Q: What does DFT (r2SCAN) give for MgZnO2 (Pmc21) with 12.5% of the Mg sites occupied by W (2.6×10²¹ cm⁻³) (non-SOC calculation, ordered alloy host at its undoped r2SCAN lattice constants, periodic neutral impurity array) (remark: not checked against measurements; the host is distorted throughout the cell; one dopant per cell can't show mixed charge states)?
A: The no. of free carriers per dopant (host conduction or valence band) is 0.00.

Q: What does r2SCAN+rVV10//rev-vdW-DF2 give for Co(CH2CHCH2)(CO)3 on the Co/Si-terminated (100) surface of CoSi at an initial CH2CHCH2 coverage of 2.6 nm⁻² (surface cell area 1.56 nm²) (remark: the same calculation in rev-vdW-DF2 missed its lab check on clean surfaces; the energy of spin polarization is rev-vdW-DF2's; an adsorbed state may be short-lived; the slab's lower magnetic state isn't used)?
A: The E_ads − E_ads(clean surface), positive if weaker is 0.41 eV.

Q: What does DD-r2SCAN give for Rh on In's site in zinc-blende InP in F-43m (net spin 1 μB at charge +1 and 2 μB at charge 0) (remark: the spin is unsure; from an extrapolated curve; such barriers missed their lab check, and real ones can be far lower)?
A: The classical activation energy for electron capture at charge +1, from the CC diagram is 0.74 eV and the classical hole trapping barrier from configuration-coordinate potential energy curves, defect charge 0 before capture is 0.26 eV.

Task: estimate the r2SCAN ΔSCF on r2SCAN+rVV10 geometries result for an N atom (bonded to 2 C and Hf) of intact adsorbed HfCp(NMe2)3 on dried a-SiO2 with strained, exposed Si atoms and 1.4 free OH groups per nm² (at a coverage of 0.69/nm²) (remark: not checked against measurements; one small patch, and a learned potential made the glass; the surface is metastable, as it has a lower form; partly dissociated, with a bond stretched by over 18%).
Answer: nitrogen 1s core-electron binding-energy shift relative to N bonded to 2 C and Hf in gaseous HfCp(NMe2)3, averaged over 3 such atoms 1.42 eV, initial-state component of the N 1s core-level shift (CLS) with respect to N bonded to 2 C and Hf in the free HfCp(NMe2)3 molecule, averaged over the 3 such atoms 2.17 eV and screening part of the nitrogen 1s chemical shift, ref. N bound to 2 C and Hf in gaseous (C5H5)Hf(NMe2)3, averaged over 3 such atoms -0.75 eV

Task: estimate the hybrid DFT (HSE06) result for vanadium (V, which isn't a vacancy) on Sn's site in rutile SnO2 in P42/mnm (in its lowest form at each charge) (remark: not checked against measurements).
Answer: lowest principal value of the defect elastic dipole, q = +1, Fermi energy at the valence-band maximum (expansion positive) -13.8 eV, intermediate principal value of the elastic dipole tensor (positive = expansive) for charge state +1, Fermi level at the VBM -13.6 eV and P_max(q = +1, EF = E_VBM), largest eigenvalue of the elastic dipole tensor (positive = expansion) -5.2 eV

Task: estimate the HSE06 (partly with r2SCAN force constants) + T-matrix result for Mg_{Zn} in IGZO in R3m (ordered structure, neutral charge state) (remark: not checked against measurements; the real, disordered material conducts heat much less well).
Answer: lowest frequency of resonant phonon scattering, identified from phase shifts, sharp or broad 4.9 THz

Q: What does RPBE on rescaled r2SCAN geometries give for a free-standing (10-10) nanofilm (thickness 1.17 nm) of ruthenium metal in P63/mmc (10 atomic layers thick, both surfaces Ru-terminated and cut 0.78 Å above the subsurface layer, top surface covered by an ordered Cl overlayer of 8.7 atoms nm⁻²) (remark: functionals differ widely on its moments)?
A: The DOS(EF) normalised by the number of atoms in the conductor is 1.27 states/(eV atom).

Task: estimate the DFT (r2SCAN) result for H_{i}–V_{Ga} in gallium(III) phosphide (charge -2, C3v symmetry, local vibrational mode: the highest of 3, mainly a stretch of P-H).
Answer: ω_harm 2334 1/cm, ω_harm (64-site cell, 1 k-point) 2343 1/cm and harmonic vibrational frequency of the deuterated defect (H → D) 1677 1/cm

Q: What does r2SCAN+rVV10 give for the etch step *Ga + *OH + HI(g) → *Ga-I + H2O(g) (HI turning OH into H2O) on hydroxylated β-Ga2O3(010), with 5.8 terminal OH and 5.8 bridging OH per nm² (1.37 nm² cell) (remark: not checked against measurements)?
A: The reactant adsorption energy (negative if bound) is -0.42 eV, the energy of the separated products relative to the separated reactants is -0.01 eV, the ΔE_rxn (separated reactants → separated products, best site found) is -0.70 eV and the energy of reaction from infinitely separated reactants to surface-bound products prior to desorption is -1.42 eV.

Task: estimate the HSE06 on r2SCAN geometries result for an O atom (bonded to 2 In and 1 Ga; 2.42 Å from the defect) at interstitial H (charge -1; as a hydroxyl; nearest metals In at 2.6 Å, In at 2.6 Å, In at 2.8 Å, In at 2.9 Å and In at 3.3 Å) in In-Ga-O in the amorphous phase (In:Ga at. ratio 2:1) (remark: such values missed their lab check; a learned potential made the glass; metals trap two of the electrons, and in HSE06 such forms are almost never as stable as charge +1).
Answer: oxygen-17 quadrupolar coupling C_Q 4.66 MHz

Q: What does r2SCAN molecular dynamics give for the recoil ejection of Cl from the surface of AlN(0001), with NH2 on three in four of the top Al atoms and NH3 on the rest, then modified (NH2 replaced by Cl: 1.0 per nm²) (outward normal impulse on the chlorine atom, bound to 1 surface aluminum atom and recessed 0.22 Å from the highest atom, recoil energy 6.736 eV, one trajectory in a 1.00 nm² cell at 0 K)?
A: The restoring force on Cl at 68.78 fs is 0.64 eV/Å.

Task: estimate the optB88-vdW//rev-vdW-DF2 result for MoCl4* + H* → MoCl3* + HCl* over the Mo/Si-terminated (110) face of tetragonal MoSi2 (remark: the same calculation in rev-vdW-DF2 missed its lab check; the path's real top is probably higher; only an estimate, as no saddle converged).
Answer: barrier height from the separately adsorbed reactants 1.82 eV